When a single Co adatom on Mo-substituted Ru(0001) (Mo in 1/4 of the top layer) is calculated with transition-state theory on RPBE with r²SCAN+rVV10's prefactor (remark: not checked against measurements; the added element's arrangement is assumed), the hopping rate per path in the easiest direction at 25 °C is 1.3e+07 s⁻¹, the hopping rate per path in the easiest direction at 100 °C is 1.5e+08 s⁻¹, the hopping rate per path in the easiest direction at 250 °C is 2.6e+09 s⁻¹ and the hopping rate per path in the easiest direction at 400 °C is 1.2e+10 s⁻¹.
We ran RPBE on rescaled rev-vdW-DF2 geometries on inward diffusion of H at the Mo(111) surface (the most weakly bound atom of an adsorbed layer of 9.7 H atoms/nm² (5 per cell), with the others left on the surface, from its most stable site up to 2.15 Å deep to that 2.15 to 4.3 Å deep) (remark: not checked against measurements) and found that its overall energy barrier without zero-point correction is 0.18 eV.
When a Ga atom (with a share of the trapped electrons; neighbours O at 1.87, 1.92 and 1.93 Å; nearest metal Ga at 2.50 Å; 1.6 Å from the defect) at an O vacancy with one H 2.2 Å away (charge -1; as H on metal; the missing O was bonded to 3 Ga; the metals nearest to the vacant site are Ga at 1.6 Å, Ga at 1.6 Å, Ga at 2.5 Å, Ga at 3.2 Å and Ga at 3.3 Å) in amorphous indium gallium zinc oxide with an atomic ratio of In:Ga:Zn = 1:3:2 is calculated with r²SCAN (remark: a learned potential made the glass; metals trap two of the electrons, and in HSE06 such forms are almost never as stable as charge +1), the change in atomic-sphere s occupancy Δn_s (same atom, with the defect minus without) is 0.11.
When Sc-doped monoclinic ZrO2 (P21/c) with Sc on 12.5% of cation sites and charge-compensating vacancies on 3.12% of O sites (in-plane lattice fixed to the polar phase's (001) plane at -2% biaxial strain, most stable orientation of this phase, one Zr28Sc4O62 special quasirandom structure) is calculated with r²SCAN+rVV10 (remark: not checked against measurements), the orientationally averaged static dielectric constant, clamped cell is 18.0, the out-of-plane static permittivity at fixed strain, long axis along the film normal and twofold axis in plane is 16.1, the average ion-clamped dielectric constant ε_∞ is 4.79, the minimum principal value of the static relative permittivity tensor at fixed strain is 15.7, the second-largest principal static permittivity at constant strain is 18.9 and the largest principal static dielectric constant at fixed strain is 19.4.
When P-substituted In2O3 (Ia-3, 6.25% of the In sublattice, dopant concentration 1.9×10²¹ cm⁻³) (periodic array of neutral dopants, site beside 6 O, at the undoped r2SCAN lattice, a competing form, moved to the site beside 6 O, site symmetry -3) is calculated with r²SCAN (remark: not checked against measurements), the relative energy versus the ground-state form with site point symmetry 2 is 1.05 eV, the mean NN distance d_NN of P is 1.776 Å and the displacement Δr of P relative to the host lattice site is 0.00 Å.
When the Si vacancy on the Si-terminated (101) surface of C11b MoSi2 (unreconstructed surface, lowest-energy termination) is calculated with RPBE (remark: the same calculation in r2SCAN missed its lab check on pure metals' adatoms; this ideal face wouldn't be stable in equilibrium; may not be converged with the cell's size), the diffusion activation energy parallel to [010], including the defect formation energy, for the stoichiometric crystal at 300 °C is 2.51 eV and the Q_⊥ (E_f + E_m) for diffusion perpendicular to [010], stoichiometric crystal at 300 °C is 2.86 eV.
We ran r²SCAN+rVV10 on Ti-substituted Pca2₁ Hf0.5Zr0.5O2, 12.5% of cation sites ((111)-oriented film at +2% biaxial strain, single Hf14Zr14Ti4O64 special quasirandom structure) and found that its ⟨Z*⟩ of Ti is 5.41 e, its ⟨Z*⟩ of Hf is 5.32 e, its ⟨Z*⟩ of Zr is 5.36 e and its ⟨Z*⟩ of O is -2.67 e.
When the reaction Ga(OiPr)2* + F* → Ga vacancy + GaF(OiPr)2(g) at a top Ga atom (originally bonded to 5 F) on fivefold site of GaF3(01-12) (2.01 nm² surface cell) is calculated with RPBE//r²SCAN+rVV10 (remark: not checked against measurements; a state may be metastable), the E_des(etch product) is 1.00 eV.
When a Zn atom (bonded to 4 O; 3.01 Å from the defect) at an O vacancy holding one H (charge -1; as H on metal; the missing O was bonded to 1 In and 2 Zn; nearest metals Zn at 1.9 Å, Zn at 2.0 Å, In at 2.4 Å, In at 2.7 Å and Zn at 2.8 Å) in amorphous In-Ga-Zn oxide (In:Ga:Zn = 5:1:6) is calculated with LAK on r²SCAN geometries (remark: such values missed their lab check; a learned potential made the glass; metals trap two of the electrons, and in HSE06 such forms are almost never as stable as charge +1), the C_Q (e²qQ/h) of ⁶⁷Zn is 28.2 MHz.
We ran r²SCAN on F on N's site with added H near the interface of Al2O3 on GaN(0001) (0.4 Å deep in GaN, interface 1, Ga-face (0001) GaN/Al2O3) (remark: one site in one model; not checked against measurements) and found that its passivation reaction energy relative to H2 molecules, with the Fermi level at GaN midgap (negative if exothermic) is 0.16 eV.
When Pt on Zr's site in monoclinic ZrO2 (P21/c) (net spin 2 μB at charge +2 and 1 μB at charge +1) is calculated with HSE06 (remark: the same atoms are lower as another defect), the configuration coordinate displacement ΔQ for the +2/+1 transition is 1.74 amu^½ Å and the largest single-atom relaxation between charge states +2 and +1 is 0.14 Å.
We ran r²SCAN on HSE06 geometries on a Zn(Ga)-Fe(Ga) pair in β-Ga2O3 (C2/m, #12) (charge 0, spin 2, on the Ga site with 4 O at a mean 1.84 Å and the Ga site with 6 O at a mean 2.00 Å, about C1 symmetry, nucleus: O with 1 Fe at 1.75 Å, 1 Zn at 2.03 Å and 1 Ga at 2.05 Å, 1.75 Å from the atom with the most spin) and found that its e²qQ/h for ¹⁷O is -5.61 MHz and its Voronoi spin population of the atom is 0.134 electrons.
We ran r²SCAN on H_i defect in amorphous In-Ga oxide, cation ratio In:Ga = 1:1 (sample #2 (180 atoms), Fermi level at the CBM, relative to ½H2) (remark: a learned potential made the glass; the activation energy is too high, to judge by measurements) and found that its sum of the lowest formation energy and the long-range migration barrier, charge +1 is 0.01 eV.
We ran r²SCAN+rVV10//rev-vdW-DF2 on *SiF3I → *SiF2I + *F on the Co/Si-terminated CoSi2(110) facet (remark: the same calculation in rev-vdW-DF2 missed its lab check; the path may rise further; only an estimate, as no saddle converged) and found that its forward barrier E_a,fwd, referenced to the adsorbed reactant is 0.27 eV and its TS energy vs. gas-phase reactant is -0.30 eV.
When Pt(i) in ordered In0.75Al0.25As (P-43m, #215) (chemically ordered alloy) is calculated with DD-RSH-CAM (remark: a lower state may be missing; this method missed its lab check on levels), the E_ZPL (electron capture, initial charge +1) is 0.86 eV, the Franck–Condon relaxation energy on electron trapping by the +1 charge state is 0.29 eV, the average phonon energy ⟨ħω⟩ for electron trapping at a defect of charge +1 is 18 meV, the lower-bound Huang-Rhys factor for capture of an electron by the defect with charge +1 is 16.4, the classical barrier height E_b for radiationless electron capture at defect charge +1 is 0.28 eV and the emission peak energy for radiative electron capture in charge state +1 is 0.57 eV.
We ran transition-state theory with Eckart tunneling on CCSD(T)//ωB97X-D3(BJ) on the ligand redistribution RhCl(CO)2(g) + SiF4(g) → RhF(CO)2(g) + SiClF3(g) (remark: not checked against measurements; in ωB97M-V at 300 °C it's limited by the products' separation, so only an upper bound; overstated, as the saddle lies below the reactants; its basis overbinds saddles with such heavy atoms, so the barrier is probably too low) and found that its log10 of the high-pressure-limit rate constant (cm³ molecule⁻¹ s⁻¹) at 100 °C is -26.9, its log10 of the high-pressure-limit rate constant (cm³ molecule⁻¹ s⁻¹) at 200 °C is -23.0, its log10 of the high-pressure-limit rate constant (cm³ molecule⁻¹ s⁻¹) at 300 °C is -20.4 and its log10 of the high-pressure-limit rate constant (cm³ molecule⁻¹ s⁻¹) at 400 °C is -18.6.